DFT results

Compound & Space group & System & experiment & Theory & Result \\
\hline
Ir2CoNi & I-4m2 & - & - & DFT (PBEsol) & lattice constant a 3.610 Å; lattice constant c 7.462 Å; density 17.15 g/cm³; mean distance to the nearest neighbour 2.553 Å; shortest distance between two atoms 2.553 Å \\
potassium plumbite & P-1 & substitutional F impurity at the O site (F_O) (site 1 of 4), 1 in 16 & - & hybrid DFT (HSE06) & lattice constant a 7.396 Å; lattice constant b 7.571 Å; lattice constant c 9.987 Å; change in volume per atom 0.791 % \\
Sn3Ge8Si & P3m1 & - & - & DFT (r2SCAN) & lattice constant a 4.149 Å; lattice constant c 20.55 Å \\
SnSi3 & P-4m2 & substitutional As impurity at the Sn site (As_Sn) (site 2 of 2), 1 in 6 & - & DFT (r2SCAN) & lattice constant a 4.008 Å; lattice constant c 17.13 Å; mean distance from the doped site to its 4 nearest neighbours 2.459 Å; change in volume per atom -2.181 % \\
Ba2Ti6O13 & C2/m & - & - & DFT (r2SCAN) & lattice constant a 14.97 Å; lattice constant b 3.949 Å; lattice constant c 9.092 Å \\
HfRhCuAl & F-43m & - & - & DFT (r2SCAN) & lattice constant a 6.227 Å; density 10.23 g/cm³; mean distance to the nearest neighbour 2.696 Å; shortest distance between two atoms 2.696 Å \\
MnFe2Al & I4/mmm & substitutional vanadium impurity at the Fe site, 1 in 16 & - & DFT (PBEsol) & lattice constant a 3.974 Å; lattice constant c 5.613 Å; mean distance from the doped site to its 8 nearest neighbours 2.461 Å; change in volume per atom 1.197 % \\
Y4GaN3 & P6_3/mmc & - & - & DFT (r2SCAN) & lattice constant a 3.483 Å; lattice constant c 26.19 Å \\
Fe3PtPdNi3 & P4mm & - & - & DFT (r2SCAN) & lattice constant a 3.648 Å; lattice constant c 7.457 Å \\
cubic zinc sulfide & - & - & a = 5.41 Å (cubic, 300 K) & DFT (r2SCAN) & lattice constant a 5.387 Å \\
Zr4NbAu3 & P4/mmm & W substituting for Nb, 1 in 4 & - & DFT (r2SCAN) & lattice constant a 3.363 Å; lattice constant c 14.06 Å; mean distance from the doped site to its 8 nearest neighbours 2.874 Å; change in volume per atom -0.429 % \\
RhSn2 & I4/mcm & substitutional Ge impurity at the Sn site (Ge_Sn), 1 in 16 & - & DFT (r2SCAN) & lattice constant a 6.403 Å; lattice constant c 5.697 Å; mean distance from the doped site to its 15 nearest neighbours 3.195 Å; change in volume per atom -1.183 % \\